Crystal  Symmetry  Method  Remark  Result
HfTi$_4$W  Cmmm  PET-MAD-S 1.6 (machine-learned potential)  -  shear modulus (Hill average) 42.93 GPa; Young's modulus (Hill average) 114.3 GPa; highest zone-centre vibration of the computed cell 232.0 cm⁻¹; energy of mixing from Ti5W and Hf5W in the Cmmm structure 3.802 meV/atom; Poisson's ratio (Hill average) 0.332; longitudinal speed of sound in a polycrystal 4.474 km/s
SrIr$_2$CuGa$_4$  R$\bar{3}$m  PET-OMat-S (machine-learned potential)  -  shear modulus (Hill average) 24.34 GPa; Young's modulus (Hill average) 66.01 GPa; elastic constant C11 161.0 GPa; elastic constant C12 82.88 GPa; elastic constant C13 43.29 GPa; elastic constant C33 83.95 GPa
Sr$_4$Al$_2$Ge$_2$AsP  Pm  PBEsol  -  shear modulus (Hill average) 20.05 GPa; Young's modulus (Hill average) 50.28 GPa; highest zone-centre vibration of the computed cell 456.0 cm⁻¹; energy of mixing from Sr2AlGeP and Sr2AlGeAs in the P21/m structure 0.538 meV/atom; Poisson's ratio (Hill average) 0.254; longitudinal speed of sound in a polycrystal 3.969 km/s
PtSe2  Pa-3  MACE-MPA-0 (machine-learned potential)  -  shear modulus (Hill average) 31.72 GPa; Young's modulus (Hill average) 85.41 GPa; elastic constant C11 144.3 GPa; elastic constant C12 66.81 GPa; elastic constant C44 27.74 GPa; Poisson's ratio (Hill average) 0.346
RbCdInI6  P312  MACE-MPA-0+D3(BJ) (machine-learned potential)  doubtful: it relaxed to a cell whose proportions differ from the given one's by over 8%  shear modulus (Hill average) 3.58 GPa; Young's modulus (Hill average) 9.89 GPa; elastic constant C11 26.96 GPa; elastic constant C12 16.35 GPa; elastic constant C13 10.54 GPa; elastic constant C33 12.38 GPa
AgCdGaTe$_3$  Cm  MACE-MPA-0+D3(BJ) (machine-learned potential)  -  shear modulus (Hill average) 11.88 GPa; Young's modulus (Hill average) 32.59 GPa; Poisson's ratio (Hill average) 0.371; longitudinal speed of sound in a polycrystal 3.151 km/s; transverse speed of sound in a polycrystal 1.427 km/s; elastic Debye temperature 151.0 K
Cs2MgZnTl2F8  Amm2  SevenNet-l3i5+D3(BJ) (machine-learned potential)  -  shear modulus (Hill average) 13.18 GPa; Young's modulus (Hill average) 34.84 GPa; highest zone-centre vibration of the computed cell 447.5 cm⁻¹; energy of mixing from CsMgTlF4 and CsZnTlF4 in the I4mm structure -0.025 meV/atom; Poisson's ratio (Hill average) 0.322; longitudinal speed of sound in a polycrystal 2.907 km/s
Ta$_2$Mo$_3$  P4/mmm  EAM (force field)  -  shear modulus (Hill average) 94.27 GPa; Young's modulus (Hill average) 248.4 GPa; elastic constant C11 337.5 GPa; elastic constant C12 170.3 GPa; elastic constant C13 171.1 GPa; elastic constant C33 340.6 GPa